Simulation summary

MgZn<sub>5</sub>O<sub>6</sub> (space group R3, rhombohedral) by BLYP -> calculated direct band gap 1.330 eV
GaTe, 2D slab, biaxial in-plane strain ε = +1.6% by PBE -> ionization potential (IP) 5.27 eV
wurtzite AlSb (space group P6<sub>3</sub>mc, hexagonal), +0.75% (0001) biaxial strain by LDA (remark: doubtful) -> static dielectric constant 13.0; vs measured: unstrained AlSb (F-43m): static permittivity = 11 (300 K)
HfSn<sub>3</sub>O<sub>8</sub> (space group I-42m, tetragonal) by optB88-vdW -> electron band mass 0.23 m0
Li<sub>2</sub>GaAlO<sub>4</sub> (space group C2/m, monoclinic), (001)-plane biaxial strain: +2%, cell clamped out of plane by PBE+D3 (remark: doubtful) -> directional harmonic mean hole mass ⟨1/m<sub>h</sub>*⟩⁻¹ 1.205 m0
PdTaNbS<sub>6</sub> (space group Cm, monoclinic), +2.25% strain applied along the [010] axis by PBE+D3(BJ) -> longest Ta bond length in the first coordination shell 2.582 Å, average transverse strain -0.449 %
SnGeO2 (space group Cmc21), at 3 GPa by rev-vdW-DF2 -> electron band mass 0.34 m0
tetragonal K<sub>2</sub>SnCl<sub>6</sub>, uniaxial ε_[001] = +3%, ε<sub>⊥</sub> = 0 by LDA -> calculated direct band gap 2.544 eV